Computed values

When Ga4NP2Sb (space group P3m1, no. 156) is calculated with PBEsol, the formation energy is -0.11 eV/atom.
We ran SevenNet-l3i5 (machine-learned potential) on CoLuGe3 (space group I4mm, no. 107) and found that its bulk modulus is 101 GPa.
When ZnMgSe2 (space group R3m, no. 160) (+1.6% equibiaxial strain in (10-10)) is calculated with HSE06, the computed smallest direct gap is 2.520 eV, the hole mass (harmonic mean over directions) is 0.422 m_e, the energy relative to the unstrained cell is 3.621 meV/atom and the mean in-plane stress, positive in tension is 1.451 GPa.
When SnPbCdZnRb4 (space group Cm, no. 8) is calculated with PBEsol (remark: doubtful: the gap is so narrow that the bands may be inverted), the hole mass (harmonic mean over directions) is 0.857 m_e.
In experiments on K2SnBr6 (phase not stated), the formation enthalpy is -1218 kJ/mol (298 K). When K2SnBr6 (space group I4/m) is calculated with PET-OMat-S+D3(BJ) (machine-learned potential), the formation energy is -1.49 eV/atom.
We ran rev-vdW-DF2 on GePtS3Se (space group Pm, no. 6) and found that its hole mass (harmonic mean over directions) is 0.537 m_e, its shear modulus (Hill average) is 29.14 GPa, its Young's modulus (Hill average) is 71.44 GPa and its Poisson's ratio (Hill average) is 0.226.
When CsAgCdSe2 (space group I-4m2) (on the lattice of CsAgCdTe2) is calculated with RS-DDH, the reflectance at 589 nm is 18.10 %, the refractive index at 589 nm is 2.459, the extinction coefficient at 589 nm is 0.209, the refractive index at 193 nm is 2.262 and the extinction coefficient at 193 nm is 1.429.
We ran PBEsol on HfZrC2 (space group P4/mmm) and found that its lowest optical phonon at the zone centre (negative if imaginary) is 185.5 cm⁻¹.
In experiments on unstrained PtU (CrB type, Cmcm), the saturation moment per atom is 0.113 μB. We ran TM on PtU (space group Cmcm, no. 63) ((001)-plane biaxial strain: +3.6%, cell clamped out of plane) (remark: doubtful: a label or description may not fit the structure that was computed) and found that its net magnetic moment is 0.84 μB/atom.
When Al5AgNi2Co2 (space group P2/m, no. 10) is calculated with PBEsol, the formation energy is -0.51 eV/atom.
When BaSr2AlO4F (space group I4/mcm) (-2.4% biaxial strain in the (110) plane, other dimensions held) is calculated with rMS-RPBEl, the computed smallest direct gap is 5.046 eV.
We ran LDA on Al6CuNi3 (space group P3m1, no. 156) and found that its density of states within about 0.2 eV of the Fermi level is 0.234 states/eV per atom.